DFT results

C trapped at a vacancy in Mo [Im-3m] (C next to 5 Mo) was studied in r2SCAN+rVV10 on rescaled r2SCAN geometries (remark: not checked against measurements), where its interstitial C–vacancy binding energy without zero-point correction (positive = attractive) equals 1.72 eV and its zero-point-corrected vacancy binding energy E_bind of interstitial C (ZPE from r2SCAN, positive when binding is favorable) equals 1.74 eV. Within r2SCAN+rVV10 on rescaled r2SCAN geometries, the V_Al–C complex in AlRu [Pm3̄m] (C coordination: 4 Ru + 1 Al) (remark: not checked against measurements; the lone vacancy reconstructs, with one Ru atom moved from its own site to a site of Al) is found to have an interstitial C–vacancy binding energy without zero-point correction (positive = attractive) of 1.17 eV and a zero-point-corrected vacancy binding energy E_bind of interstitial C (ZPE from r2SCAN, positive when binding is favorable) of 1.19 eV.